## BaCa2Ag2In2 (space group R-3m)
r²SCAN results
average Bader volume per Ba atom: 31.7 Å3
average Bader volume per Ca atom: 18.0 Å3
average Bader volume per Ag atom: 33.6 Å3
average Bader volume per In atom: 41.9 Å3

## AlPd4NiP (space group P4/mmm)
r²SCAN results
average Bader volume per Ni atom: 12.1 Å3
average Bader volume per Pd atom: 16.8 Å3
average Bader volume per Al atom: 6.4 Å3
average Bader volume per P atom: 12.7 Å3

## ZnPdY (space group Pnma)
r²SCAN results
average Bader volume per Y atom: 15.7 Å3
average Bader volume per Pd atom: 25.1 Å3
average Bader volume per Zn atom: 17.4 Å3

## C14H8S2 (space group P21/c)
r2SCAN+rVV10 results
average Bader volume per C atom: 11.0 Å3
average Bader volume per H atom: 6.8 Å3
average Bader volume per S atom: 23.9 Å3

## LaAs3 (space group C2/m)
r²SCAN results
average Bader volume per La atom: 22.0 Å3
average Bader volume per As atom: 24.3 Å3

## CuPtSc (space group Cmcm)
r²SCAN results
average Bader volume per Sc atom: 9.8 Å3
average Bader volume per Pt atom: 22.8 Å3
average Bader volume per Cu atom: 13.9 Å3

## C4H9Br2NO2Pb2 (space group P-1)
r2SCAN+rVV10 results
average Bader volume per N atom: 10.9 Å3
average Bader volume per H atom: 6.2 Å3
average Bader volume per Pb atom: 25.9 Å3
average Bader volume per C atom: 7.5 Å3
average Bader volume per O atom: 13.0 Å3
average Bader volume per Br atom: 40.3 Å3

## CsLiSO4 (space group Pnma)
r²SCAN results
average Bader volume per Cs atom: 36.0 Å3
average Bader volume per Li atom: 3.0 Å3
average Bader volume per S atom: 3.4 Å3
average Bader volume per O atom: 17.2 Å3

## Mo3Er2Si4 (space group P21/c)
r²SCAN results
average Bader volume per Er atom: 14.6 Å3
average Bader volume per Mo atom: 16.6 Å3
average Bader volume per Si atom: 17.4 Å3

## Zr2Ni (space group C2/m)
r²SCAN results
average Bader volume per Zr atom: 18.5 Å3
average Bader volume per Ni atom: 19.4 Å3

## IrNa4O5 (space group P-1)
r²SCAN results
average Bader volume per Na atom: 7.9 Å3
average Bader volume per Ir atom: 11.0 Å3
average Bader volume per O atom: 15.0 Å3

## CsCdInF6 (space group Imma)
r²SCAN results
average Bader volume per Cs atom: 42.7 Å3
average Bader volume per Cd atom: 14.5 Å3
average Bader volume per In atom: 11.1 Å3
average Bader volume per F atom: 17.2 Å3

## AuCuPdMg (space group F-43m)
r²SCAN results
average Bader volume per Mg atom: 5.2 Å3
average Bader volume per Pd atom: 19.7 Å3
average Bader volume per Cu atom: 12.2 Å3
average Bader volume per Au atom: 22.8 Å3

## Ca6AuSb2 (space group P-62m)
r2SCAN+rVV10 results
average Bader volume per Ca atom: 16.7 Å3
average Bader volume per Au atom: 60.2 Å3
average Bader volume per Sb atom: 54.8 Å3

## C13H20O5 (space group P21)
r2SCAN+rVV10 results
average Bader volume per C atom: 7.2 Å3
average Bader volume per H atom: 6.6 Å3
average Bader volume per O atom: 14.9 Å3

## Pt5Ti3 (space group Ibam)
r²SCAN results
average Bader volume per Ti atom: 9.0 Å3
average Bader volume per Pt atom: 19.2 Å3

## AuIr2La4 (space group Pnma)
r²SCAN results
average Bader volume per La atom: 24.7 Å3
average Bader volume per Ir atom: 33.9 Å3
average Bader volume per Au atom: 37.5 Å3

## NaTiP2O7 (space group P21/c)
r2SCAN+U results
average Bader volume per Na atom: 8.6 Å3
average Bader volume per Ti atom: 8.3 Å3
average Bader volume per P atom: 2.8 Å3
average Bader volume per O atom: 15.8 Å3

## C5H5N3O4 (space group P21/c)
r2SCAN+rVV10 results
average Bader volume per C atom: 7.2 Å3
average Bader volume per H atom: 4.6 Å3
average Bader volume per O atom: 15.8 Å3
average Bader volume per N atom: 10.3 Å3

## Bi3RhLa (space group Pbcm)
r2SCAN+rVV10 results
average Bader volume per La atom: 23.6 Å3
average Bader volume per Rh atom: 19.4 Å3
average Bader volume per Bi atom: 30.9 Å3

## PuLiRbTe3 (space group Cmcm)
r2SCAN+rVV10 results
average Bader volume per Rb atom: 29.3 Å3
average Bader volume per Li atom: 3.8 Å3
average Bader volume per Pu atom: 22.2 Å3
average Bader volume per Te atom: 49.5 Å3

## Ga2Cu3Pt3 (space group Pmmm)
r²SCAN results
average Bader volume per Pt atom: 17.9 Å3
average Bader volume per Cu atom: 11.0 Å3
average Bader volume per Ga atom: 11.0 Å3

## Rh2Y6Te3S (space group C2/m)
r2SCAN+rVV10 results
average Bader volume per Y atom: 16.2 Å3
average Bader volume per Rh atom: 33.6 Å3
average Bader volume per Te atom: 39.7 Å3
average Bader volume per S atom: 28.7 Å3

## GaY3C (space group Imma)
r²SCAN results
average Bader volume per Y atom: 17.3 Å3
average Bader volume per Ga atom: 42.3 Å3
average Bader volume per C atom: 19.6 Å3

## Pu2F5 (space group Ibam)
r2SCAN+U results
average Bader volume per Pu atom: 18.3 Å3
average Bader volume per F atom: 11.9 Å3

## BaAlSbS4 (space group P21/m)
r2SCAN+rVV10 results
average Bader volume per Ba atom: 27.5 Å3
average Bader volume per Al atom: 4.9 Å3
average Bader volume per Sb atom: 23.8 Å3
average Bader volume per S atom: 32.8 Å3

## C16H17ClO4 (space group P-1)
r2SCAN+rVV10 results
average Bader volume per C atom: 9.7 Å3
average Bader volume per H atom: 6.6 Å3
average Bader volume per O atom: 13.9 Å3
average Bader volume per Cl atom: 30.3 Å3

## La2GeSi3 (space group Imm2)
r²SCAN results
average Bader volume per La atom: 22.8 Å3
average Bader volume per Ge atom: 23.4 Å3
average Bader volume per Si atom: 21.8 Å3

## CoLa2 (space group C2/m)
r2SCAN+rVV10 results
average Bader volume per La atom: 31.0 Å3
average Bader volume per Co atom: 21.1 Å3

## Cu6TaNbS8 (space group P-4m2)
r²SCAN results
average Bader volume per Cu atom: 14.2 Å3
average Bader volume per Ta atom: 12.9 Å3
average Bader volume per Nb atom: 12.7 Å3
average Bader volume per S atom: 27.5 Å3

## FeYSb2 (space group P4/nmm)
r²SCAN results
average Bader volume per Y atom: 16.3 Å3
average Bader volume per Fe atom: 15.4 Å3
average Bader volume per Sb atom: 30.3 Å3

## LiK2IF6 (space group P-1)
r²SCAN results
average Bader volume per K atom: 19.4 Å3
average Bader volume per Li atom: 3.6 Å3
average Bader volume per I atom: 25.9 Å3
average Bader volume per F atom: 17.2 Å3